{"compound": "HfTa₂Mn₃", "space_group": "P4/mmm", "method": "DFT-PBEsol", "density of states within about 0.2 eV of the Fermi energy [states/eV per atom]": 0.729, "spin polarisation in the vicinity of the Fermi level [%]": -10.78, "GH [GPa]": 97.39, "Young's modulus E in the Hill approximation [GPa]": 255.5, "elastic constant C11 [GPa]": 431.2, "elastic constant C12 [GPa]": 130.4}
{"compound": "LaPtPdIn (112̄0) surface", "space_group": "P6̄m2", "system": "film 11.5 angstroms in thickness", "method": "HSE03", "remark": "doubtful", "density of states within about 0.2 eV of the Fermi energy [states/eV per atom]": 0.433}
{"compound": "Ta₂Mo (110) surface", "space_group": "I4/mmm", "system": "film 6.8 angstroms in thickness", "method": "DFT-PBEsol", "density of states within about 0.2 eV of the Fermi energy [states/eV per atom]": 1.031}
{"compound": "Pt8Ag", "space_group": "P-31m", "system": "(0001) surface, 13.6 Å film", "method": "r2SCAN+SOC", "remark": "doubtful", "density of states within about 0.2 eV of the Fermi energy [states/eV per atom]": 1.404}
{"compound": "Zr₄Ag₃ (100) surface", "space_group": "I4/mmm", "system": "film 5.0 angstroms in thickness", "method": "r2SCAN+SOC", "density of states within about 0.2 eV of the Fermi energy [states/eV per atom]": 1.208}
{"compound": "Sc₂CoSi₂ (010) surface", "space_group": "C2/m", "system": "film 7.8 angstroms in thickness", "method": "DFT-HSE06", "density of states within about 0.2 eV of the Fermi energy [states/eV per atom]": 0.448}
{"compound": "Cr₂CoGe (110) surface", "space_group": "F4̄3m", "system": "film 6.0 angstroms in thickness", "method": "DFT-PBEsol", "remark": "doubtful", "density of states within about 0.2 eV of the Fermi energy [states/eV per atom]": 1.125, "maximum atom-resolved spin moment [μB]": 2.380}
{"compound": "Zr₂Ge (101̄0) surface", "space_group": "P6̄2m", "system": "film 19.2 angstroms in thickness", "method": "optB86b-vdW", "density of states within about 0.2 eV of the Fermi energy [states/eV per atom]": 0.854}
{"compound": "CrSi", "space_group": "P4/nmm", "system": "(110) surface, 10.6 Å film", "method": "DFT-PBEsol", "density of states within about 0.2 eV of the Fermi energy [states/eV per atom]": 0.586}
{"compound": "L12 Pt3Sn", "space_group": "Pm-3m", "system": "(311) surface, 6.0 Å film", "method": "r2SCAN+D3(BJ)-ATM+SOC", "density of states within about 0.2 eV of the Fermi energy [states/eV per atom]": 0.659}
{"compound": "B2 PtAl", "space_group": "Pm3̄m", "method": "vdW-DF-cx", "density of states within about 0.2 eV of the Fermi energy [states/eV per atom]": 0.338, "average electron speed at the Fermi level [10⁵ m/s]": 9.224}
{"compound": "Au₂Cu", "space_group": "I4/mmm", "method": "TASK", "density of states within about 0.2 eV of the Fermi energy [states/eV per atom]": 0.242, "average electron speed at the Fermi level [10⁵ m/s]": 11.60}
{"compound": "Zr₃TaTe₈", "space_group": "R3̄m", "system": "2D slab, 2-layer-thick film", "method": "DFT (LDA)", "remark": "doubtful", "density of states within about 0.2 eV of the Fermi energy [states/eV per atom]": 0.390}
{"compound": "MoPt (101) surface", "space_group": "P4/mmm", "system": "film 9.0 angstroms in thickness", "method": "LDA (VWN)", "density of states within about 0.2 eV of the Fermi energy [states/eV per atom]": 1.010}
{"compound": "TiFeCoGa (110) surface", "space_group": "F4̄3m", "system": "film 8.1 angstroms in thickness", "method": "DFT (LDA)", "density of states within about 0.2 eV of the Fermi energy [states/eV per atom]": 0.923, "maximum atom-resolved spin moment [μB]": 0.000}
{"compound": "Heusler TiCo₂Al (110) surface", "space_group": "Fm3̄m", "system": "film 8.1 angstroms in thickness", "method": "DFT (LDA)", "density of states within about 0.2 eV of the Fermi energy [states/eV per atom]": 0.807, "maximum atom-resolved spin moment [μB]": 0.000}
{"compound": "Ti4RhAg", "system": "(110) film, about 8 Å thick, with Ir for the outermost Rh", "method": "DFT-r2SCAN", "density of states within about 0.2 eV of the Fermi energy [states/eV per atom]": 0.835, "spin polarisation in the vicinity of the Fermi level [%]": 3.98, "maximum atom-resolved spin moment [μB]": 1.190}
{"compound": "V3B3C", "space_group": "Cmcm", "system": "(001) surface, 7.4 Å film", "method": "r2SCAN+D3(BJ)", "density of states within about 0.2 eV of the Fermi energy [states/eV per atom]": 0.510}
{"compound": "MnFe₄ (001) surface", "space_group": "I4/mmm", "system": "film 21.0 angstroms in thickness", "method": "DFT-PBEsol", "density of states within about 0.2 eV of the Fermi energy [states/eV per atom]": 1.222, "spin polarisation in the vicinity of the Fermi level [%]": 24.19, "maximum atom-resolved spin moment [μB]": 2.865}
{"compound": "WFe₂Ni (100) surface", "space_group": "I4̄m2", "system": "film 3.6 angstroms in thickness", "method": "optB86b-vdW", "density of states within about 0.2 eV of the Fermi energy [states/eV per atom]": 1.460, "spin polarisation in the vicinity of the Fermi level [%]": -41.31, "maximum atom-resolved spin moment [μB]": 2.666}
{"compound": "Y₃Ru₂Ni (101) surface", "space_group": "P4/mmm", "system": "film 9.6 angstroms in thickness", "method": "DFT-r2SCAN", "density of states within about 0.2 eV of the Fermi energy [states/eV per atom]": 0.626}
{"compound": "neptunium diarsenide", "space_group": "P4/nmm", "method": "DFT-PBEsol", "density of states within about 0.2 eV of the Fermi energy [states/eV per atom]": 2.205, "spin polarisation in the vicinity of the Fermi level [%]": 84.96, "maximum atom-resolved spin moment [μB]": 2.850, "measured": "ordered moment = 1.45 μB (ZrSiS type, for Np)"}
{"compound": "V₂MoMn", "system": "(110) surface slab, around 8 angstroms thick, outermost manganese swapped out for cobalt", "method": "DFT-r2SCAN", "remark": "doubtful", "density of states within about 0.2 eV of the Fermi energy [states/eV per atom]": 0.932}
{"compound": "molybdenum diarsenide (010) surface", "space_group": "C2/m", "system": "film 4.9 angstroms in thickness", "method": "DFT-PBEsol", "density of states within about 0.2 eV of the Fermi energy [states/eV per atom]": 0.675}